Task: estimate the HSE06 result for KHCl₂ [R-3m] (remark: doubtful: it includes the strain energy of another functional's geometry).
Answer: energy difference ΔE with respect to the P21/m phase -13.12 meV per atom

Task: estimate the r2SCAN result for PbGe₁₁Si₂ [R3m].
Answer: density of states within about 0.4 eV of the Fermi energy 0.087 states/eV per atom

Q: What does r²SCAN+D3(BJ)-ATM+SOC give for C₄H₂₀B₄F₂N₂O₆ [P-1] (under 3 GPa)?
A: The calculated direct band gap is 4.045 eV.

Q: What does PET-OMAD-S (machine-learned potential) give for LuMgSn2 [P4/nmm]?
A: The elastic stiffness constant C44 is 34.16 GPa, the isotropic Poisson ratio (VRH) is 0.296, the polycrystalline longitudinal sound velocity is 3.477 km s⁻¹, the transverse wave speed cT in a polycrystalline solid is 1.873 km s⁻¹ and the elastic Debye temperature θD is 216.8 K.

Task: estimate the HSE12+SOC result for Bi₂ThLi₂ [P-3m1] (under 1 GPa).
Answer: calculated band-gap energy 0.1 eV

Task: estimate the PBEsol+D3(BJ) result for Be₃Pb₃S₂Se₄ [Cm] ([010] axis strained by +1.5%, remaining dimensions unchanged).
Answer: average electron effective mass 0.61 m_0

Q: What does HSE06 give for Cd₂SeTe [P3m1] (+4.5% shear, axes [0001] and [11-20])?
A: The calculated band-gap energy is 1.0 eV.

Q: What does sX-LDA give for Pb4SnSe3Te2 [I4mm]?
A: The calculated direct band gap is 0.508 eV.

Task: estimate the PBEsol result for Pd5Co2Sn [I4/mmm].
Answer: min. optical phonon freq. at Γ (imag. as negative) 98.69 1/cm

Q: What does WC give for Al₂InScO₆ [Cm]?
A: The atomic volume is 11 Å^3/atom.

Task: estimate the SevenNet-0 (machine-learned potential) result for Ag4Zn2TiGeTe8 [C2].
Answer: atomic volume 32 Å^3/atom

Task: estimate the r2SCAN result for Sn₃SiO₈ [C222].
Answer: average electron effective mass 0.28 m_0

Task: estimate the MACE-MPA-0 (machine-learned potential) result for CdYPd5AsP [P4mm].
Answer: formation energy -0.7 eV per atom

Task: estimate the r2SCAN result for Ti₂Se [P6₃/mmc] (in the unit cell of Hf₂Se).
Answer: calculated band-gap energy 0.0 eV

Task: estimate the PBEsol result for Fe3Ni [Immm].
Answer: calculated density 8.492 g/cm3, mean nearest-neighbour distance 2.415 Å, cell parameter a 2.884 Å, b-axis lattice constant 3.921 Å, c 7.825 Å and average nearest-neighbor distance at the 14-coordinate Ni site 2.594 Å

Task: estimate the optB88-vdW result for Cd₃S₂Te [Cm] (Cm ordered phase) (remark: doubtful: it includes the strain energy of another functional's geometry).
Answer: energy per atom referenced to the Imm2 atomic arrangement 0.007 meV per atom

Q: What does rev-vdW-DF2 give for beta-tellurium dioxide ((001) in-plane biaxial strain of -3%)?
A: The average electron effective mass is 0.47 m_0.

Q: What does r2SCAN give for Al₆RhAgW₄ [P-3m1]?
A: The atomic volume is 15 Å^3/atom.

Task: estimate the OFR2 result for CH₄N₂O [Pnma].
Answer: calculated direct band gap 5.250 eV

Q: What does DD-RSH-CAM give for YbCs₂BrCl₃ [Cmme] (remark: 4f levels left out)?
A: The calculated band-gap energy is 7.8 eV.

Task: estimate the rev-vdW-DF2 result for PbSiP₂ [P3m1] ((0001) in-plane biaxial strain of -4.5%).
Answer: atomic volume 24 Å^3/atom

Q: What does PBEsol give for NiPdRb₂H₆ [P-3m1] (in the unit cell of K₂PdNiH₆)?
A: The elastic stiffness constant C44 is 7.94 GPa, the isotropic Poisson ratio (VRH) is 0.316, the polycrystalline longitudinal sound velocity is 3.817 km s⁻¹, the transverse wave speed cT in a polycrystalline solid is 1.981 km s⁻¹ and the elastic Debye temperature θD is 277.6 K.

Task: estimate the PBEsol result for GaBiSO₆ [P312].
Answer: elastic stiffness constant C33 221.0 GPa, elastic stiffness constant C44 77.44 GPa, isotropic Poisson ratio (VRH) 0.310, polycrystalline longitudinal sound velocity 6.258 km s⁻¹, transverse wave speed cT in a polycrystalline solid 3.284 km s⁻¹ and elastic Debye temperature θD 487.7 K

Q: What does HSE06 give for SnAgSb [P3m1] ((0001) in-plane biaxial strain of +0.5%)?
A: The density of states within about 0.2 eV of the Fermi energy is 0.369 states/eV per atom and the avg. Fermi velocity vF is 9.114 10⁵ m/s.